First-principles data

With r2SCAN+rVV10, we obtain for the (0001) surface of ScInS2 [R-3m] a specific surface energy of 0.2 J/m2.

Calculations on a (12-32) slab of CsTl3Sn4S6 [R3, #146] with r2SCAN+rVV10 yield a specific surface energy of 0.3 J/m2.

With r2SCAN, we obtain for a (012) slab of Hg2VO3 [P-1, #2] a specific surface energy of 0.2 J/m2.

Calculations on a (010) slab of BaSr2Ge3O9 [P-1, #2] with r2SCAN yield a specific surface energy of 0.4 J/m2.

Calculations on a (151) slab of Co5Pt [Cmmm, #65] with r2SCAN yield a specific surface energy of 2.3 J/m2.

Calculations on a (11-22) slab of BaMgO2 [P3_121, #152] with r2SCAN yield a specific surface energy of 1.1 J/m2.

With r2SCAN, we obtain for the (100) surface of K2GeH2 [P21/m] a specific surface energy of 0.1 J/m2.

Calculations on a (010) slab of MgSiN2 [Pmc2_1, #26] with r2SCAN yield a specific surface energy of 1.6 J/m2.

Calculations on a (011) slab of ordered K2Te1.5S1.5 [P1, #1] with r2SCAN+rVV10 yield a specific surface energy of 0.3 J/m2.

With r2SCAN, we obtain for a (10-14) slab of Nb3BN [R-3, #148] a specific surface energy of 2.5 J/m2.

Calculations on the (112) surface of ZrPd2 [I4/mmm] with r2SCAN yield a specific surface energy of 1.7 J/m2.

Calculations on a (101) slab of Sc10Ti4N15 [C2/m, #12] with r2SCAN yield a specific surface energy of 1.2 J/m2.

Calculations on a (001) slab of TiGe3O8 [Immm, #71] with r2SCAN yield a specific surface energy of 0.8 J/m2.

With r2SCAN, we obtain for a (112) slab of Ir3Ge [I4/mcm, #140] a specific surface energy of 2.4 J/m2.

Calculations on a (010) slab of Sc3TaO7 [Cm, #8] with r2SCAN yield a specific surface energy of 1.0 J/m2.

Calculations on a (11-26) slab of SbTe4 [R-3m, #166] with r2SCAN+rVV10 yield a specific surface energy of 0.2 J/m2.

With r2SCAN, we obtain for the (01-12) surface of Ni3Be2Si2 [R3m] (no spin) a specific surface energy of 1.8 J/m2.

With r2SCAN, we obtain for a (112) slab of ordered BeTe0.5Se0.5 [P-4m2, #115] a specific surface energy of 0.4 J/m2.

Calculations on a (010) slab of ordered K0.5Na0.5MgHF2 [Immm, #71] with r2SCAN+rVV10 yield a specific surface energy of 0.6 J/m2.

Calculations on a (110) slab of Mg4B6O12S [I-43m, #217] with r2SCAN (remark: may be polar) yield a specific surface energy of 1.7 J/m2.

Calculations on a (11-20) slab of Sr6ScGa(BO3)6 [R-3, #148] with r2SCAN yield a specific surface energy of 1.0 J/m2.

Calculations on a (011) slab of Cs6TlMnO6 [P2_1/m, #11] with r2SCAN (remark: perhaps lowered by a distortion) yield a specific surface energy of 0.2 J/m2.

With r2SCAN, we obtain for a (001) slab of Li3Sc3Mo4S14 [P1, #1] a specific surface energy of 0.1 J/m2.

Calculations on a (011) slab of HfZrCu [Fmmm, #69] with r2SCAN yield a specific surface energy of 1.9 J/m2.